cerium palladium arsenide (CePd2As2) (I4/mmm) by r2SCAN -> density of electronic states at ε$_{F}$ 0.31 per eV per atom
tetragonal lanthanum scandium manganese germanide (LaScMnGe$_{2}$) (#119) by r2SCAN -> density of electronic states at ε$_{F}$ 0.12 per eV per atom
Sc3Ru2RhSn3 (P-62m) by r2SCAN -> density of electronic states at ε$_{F}$ 0.80 per eV per atom
Hf3TiRh2 (P4/mmm) by r2SCAN -> density of electronic states at ε$_{F}$ 0.59 per eV per atom
Sc8Cu2Zn (C2/m) by r2SCAN -> density of electronic states at ε$_{F}$ 0.82 per eV per atom
Rh2Al9 (P21/c) by r2SCAN -> density of electronic states at ε$_{F}$ 0.20 per eV per atom
tetragonal La$_{2}$Pd$_{3}$Ge$_{4}$Si (#115) by r2SCAN -> density of electronic states at ε$_{F}$ 0.38 per eV per atom
orthorhombic yttrium arsenide (Y$_{2}$As) (#62) by r²SCAN+rVV10 -> density of electronic states at ε$_{F}$ 0.56 per eV per atom